Computed values

Within DFT (PBEsol), a substitutional Au impurity at the Ge site in chalcopyrite cadmium germanium diarsenide (1 of 8 replaced) is found to have a computed highest occupied to lowest unoccupied eigenvalue gap of 0.000 eV.

Within N12-SX, a neutral N vacancy (next to 4 Ga) in InGa2N2As (P3m1) (48-atom cell) is found to have a computed highest occupied to lowest unoccupied eigenvalue gap of 0.000 eV.

Within DFT (PBEsol), Cd2MgSSe2 (Immm) is found to have a computed highest occupied to lowest unoccupied eigenvalue gap of 0.137 eV and a computed widest DOS gap near the Fermi level EF of 0.248 eV.

Within optB88-vdW, a substitutional Pb impurity at the Ge site in Ag2GeSeTe2 (Cm) (1 of 6 replaced) is found to have a computed highest occupied to lowest unoccupied eigenvalue gap of 0.000 eV.

In substituting for Pb (site 4 of 4) in Pb7STe6 (P-1) (1 in 14) was studied in DFT (PBEsol), where its computed highest occupied to lowest unoccupied eigenvalue gap equals 0.000 eV.

A substitutional Mg impurity at the Si site in cubic monocalcium silicate perovskite (1 of 8 replaced) was studied in hybrid DFT (HSE06) (remark: doubtful: the cell's symmetry or starting geometry may have kept it from a lower structure), where its computed highest occupied to lowest unoccupied eigenvalue gap equals 0.000 eV.

Within DFT-LDA, a neutral Ba interstitial in BaSi2 (P4332) (24-atom cell) is found to have a computed highest occupied to lowest unoccupied eigenvalue gap of 0.000 eV.

Within hybrid DFT (HSE06), a substitutional Pb impurity at the Tl site in HCuTlSeO5 (P21/m) (1 of 4 replaced) (remark: not the ground state) is found to have a computed highest occupied to lowest unoccupied eigenvalue gap of 0.338 eV, a total magnetization of the cell of 3 Bohr magnetons and a maximum site-projected spin moment of 0.781 Bohr magnetons.